First-principles data

When Mn incorporated on the Li sublattice in tetragonal LiH₂N in P4₂/ncm (12.5% Mn doping) is calculated with PBE+D3(BJ), the cell length a is 3.595 Å, the c-axis lattice parameter is 9.062 Å, the mean distance between the dopant and its 8 nearest neighbours is 2.307 Å and the relative change in volume per atom is 5.167 %.
When rhombohedral SnGeSi₄N₈ in R3m is calculated with HSEsol, the theoretical largest energy gap near the Fermi level is 3.427 eV and the theoretical HOMO-LUMO gap is 3.427 eV.
When Cu incorporated on the Mg sublattice in rhombohedral CaMgS₂ in R3̄m (on 1 of 7 sublattice sites) is calculated with PBE, the total spin moment per cell is 1 Bohr magnetons and the largest on-site spin moment is 0.419 Bohr magnetons.
When a (100)-oriented orthorhombic WMoSi₄ surface in Cmmm (t_film = 9.0 Å) is calculated with rSCAN (remark: doubtful: it includes the strain energy of another functional's geometry), the surface energy is 2.31 J/m2.
When tetragonal Rb₂CdI₄ in I4/mmm is calculated with B3LYP, the theoretical band gap is 2.91 eV.
We ran PBEsol on MgZn3F8 in Immm and found that its speed of sound (shear waves, polycrystal) is 2.938 km s⁻¹ and its Debye characteristic temperature from elastic data is 435.6 K.
We ran r²SCAN on Li incorporated on the Na sublattice in monoclinic NaMgBO₃ in C2/c (on 1 of 6 sublattice sites) and found that its ΔE_sub is 0.06 eV.
We ran r²SCAN on a (100)-oriented orthorhombic Hf₂CSi surface in Imm2 (t_film = 6.2 Å) and found that its near-Fermi-level density of states (DOS, window half-width ≈ 0.2 eV) is 0.566 states/eV per atom.
As measured, ZrN (Fm-3m) has a work function of 3.9 eV. We ran PW91 on a (001)-oriented B1 zirconium nitride surface (t_film = 4.6 Å) and found that its work function Φ is 2.59 eV.
When orthorhombic SiC₂O₆ in C222 is calculated with PBE+D3 (remark: doubtful), the direction-averaged hole mass mh (harmonic mean) is 2.419 m_0.
Experimentally, undoped LiCl (rock-salt, Fm-3m) has a band gap of 9.5 eV (approximate). When a neutral Li vacancy in LiCl in Immm (under -2% of biaxial strain in the (110) plane, 32-atom cell) is calculated with PBEsol+D3(BJ), the theoretical largest energy gap near the Fermi level is 6.426 eV and the theoretical HOMO-LUMO gap is 0.000 eV.
We ran GFN1-xTB (tight binding) on rhombohedral Ga₄BAs₅ in R3m and found that its mean atomic volume is 22.1 Å³ per atom.